According to r2SCAN, Si (Fd-3m) (in uniaxial strain normal to (100), lateral lattice held) (remark: on a k-mesh that may miss the band edges) has a calculated band gap (at 0% tensile strain) of 0.80 eV, a calculated band gap (at 1.2% tensile strain) of 0.75 eV, a calculated band gap (at 3% tensile strain) of 0.68 eV, a calculated band gap (at 6% tensile strain) of 0.56 eV, a calculated band gap (at 9% tensile strain) of 0.45 eV and a calculated band gap (at 12% tensile strain) of 0.34 eV. According to r²SCAN molecular dynamics, one impact of a neutral 6.8 eV Xe atom on clean Pt(111) (incident at 30° from the normal, on a line that passes 0.61 Å from Pt at the top and 0.42 Å from Pt 2.3 Å below the top, slab at 0 K, depths below the host's highest atom, negative above it) (remark: one trajectory, not a mean) has a depth of the projectile (at 1.3 fs) of -4.36 Å, a depth of the projectile (at 24 fs) of -3.74 Å, a depth of the projectile (at 44.4 fs) of -3.17 Å, a depth of the projectile (at 65 fs) of -2.61 Å, a depth of the projectile (at 86.6 fs) of -2.06 Å and a depth of the projectile (at 113.2 fs) of -1.62 Å. According to B3LYP-D4/C-PCM, the second transition state in the aqueous cleavage of the B-O bond of B(OH)2-OPO(OH)2 (a cluster model of borophosphosilicate glass) by F⁻ (3 further explicit waters, etchant at 1 mol/L, associative path; at this point: B-O breaks) has a B-O distance (bond to the leaving group) of 2.117 Å and a magnitude of the imaginary frequency of 138 cm-1. According to r²SCAN-D4/SMD//B3LYP-D4, Si-N bond breaking by H2O (NH$_3$-assisted, aqueous, Si3N4 cluster model Si(NHSiH$_3$)$_3$-NH$_2$) (3 further explicit waters, etchant at 1 mol/L, associative path) (remark: this method missed its lab check) has a Gibbs energy of the reactant complex relative to the separated reactants (25 °C) of 17.2 kJ/mol, a Gibbs energy of the first transition state relative to the separated reactants (Si-O forms and H transfer, 25 °C) of 55.7 kJ/mol, a Gibbs energy of the first intermediate relative to the separated reactants (adduct, 25 °C) of 54.3 kJ/mol, a Gibbs energy of the second transition state relative to the separated reactants (H transfer, 25 °C) of 50.6 kJ/mol, a Gibbs energy of the second intermediate relative to the separated reactants (adduct, 25 °C) of 4.7 kJ/mol and a Gibbs energy of the product complex relative to the separated reactants (25 °C) of -35.1 kJ/mol. At the LAK on r²SCAN geometries level, a Ga atom (neighbours O at 1.83, 1.83, 1.97 and 2.23 Å; H at 1.70 Å; nearest metal In at 2.94 Å; 1.7 Å from the defect) at an O vacancy holding one H (charge +1; as H on metal; the missing O was bonded to 2 In and 1 Ga; nearest metals Ga at 1.9 Å, In at 2.1 Å, In at 2.7 Å, In at 3.5 Å and In at 3.6 Å) in amorphous InGaZnO4 (remark: such values missed their lab check; a learned potential made the glass) shows a quadrupole coupling C_Q of ⁷¹Ga of -20.8 MHz and a field-gradient asymmetry η of 0.44. According to HSE06 on r²SCAN+rVV10 geometries, a free-standing (110) slab of tetragonal (P42/nmc) ZrO$_2$ with 4 cation layers (indexed on a 3.6 × 3.6 × 5.2 Å cell, with 2 H2O taken up on each face per 26 Å² cell) (remark: this method missed its lab check; sensitive to the arrangement of H; the k-mesh can miss a band edge) has an ionisation energy (from the bulk band edge, mean of both faces) of 6.69 eV. At the PBE0-D3(BJ) level, the gas-phase reaction AsBr → As + Br shows a bond dissociation enthalpy at 298 K of 265.1 kJ/mol and a reaction entropy at 298 K and 1 bar of 90 J/(mol K). At the rev-vdW-DF2//r²SCAN+rVV10 level, the ligand transfer O* + MoF6 → O-MoF5* + F*, which hands F to a top Ga atom (originally bonded to 3 O) on bare β-Ga2O3(010) (1.37 nm² cell) (remark: not checked against measurements; a surface atom is also pulled from its site; the surface is metastable, as it has a lower form) shows an adsorption energy before reaction (negative if bound) of -2.33 eV. At the r2SCAN level, a Zn atom (bonded to 5 O; 3.97 Å from the defect) at an O vacancy holding two H (charge 0; as two H on metals; the missing O was bonded to 1 In and 3 Zn; nearest metals Zn at 1.9 Å, Zn at 1.9 Å, In at 2.1 Å, Zn at 2.2 Å and In at 3.6 Å) in amorphous In-Ga-Zn oxide (In:Ga:Zn = 5:1:6) (remark: not checked against measurements; a learned potential made the glass; with the core hole its sign may differ) shows an initial-state Zn 1s binding-energy shift (relative to its element's mean in the defect-free film) of -0.01 eV and an initial-state Zn 1s binding-energy shift (relative to the same atom without the defect) of 0.18 eV. At the r²SCAN+rVV10 level, one Cl atom on free-standing monolayer h-BN with a divacancy (remark: r2SCAN+rVV10 missed the one such barrier measured; bonds of the sheet break open) shows an energy relative to the free atom (at the transition state for passing through) of -3.73 eV, an energy relative to ½ Cl2 (at the transition state for passing through) of -2.44 eV and an energy relative to an adatom on the pristine sheet (at the transition state for passing through) of -3.10 eV. According to PBEsol, H$_{\mathrm{P}}$ in zinc-blende AlP (charge +2, H relaxed off the site) has a distance from H to Al (the 2 nearest Al among the neighbors of H and of its starting site) of 1.92 Å, a stretching force constant between H and Al (the 2 nearest Al among the neighbors of H and of its starting site) of 0.5 eV/Å², a distance from H to Al (the 3rd to 4th nearest Al among the neighbors of H and of its starting site) of 3.44 Å and a stretching force constant between H and Al (the 3rd to 4th nearest Al among the neighbors of H and of its starting site) of -0.3 eV/Å². At the r²SCAN + Boltzmann transport with a constant mean free path level, B2 LuMg (Pm-3m) (r2SCAN structure) (remark: this method missed its lab check; the mean Hall coefficient's sign depends on the scattering that is assumed; the bands' parts of the mean Hall coefficient nearly cancel, so unequal scattering could change even its sign) shows an ordinary weak-field Hall coefficient at 295 K (negative if electron-like) of 0.431 ×10⁻¹⁰ m³/C.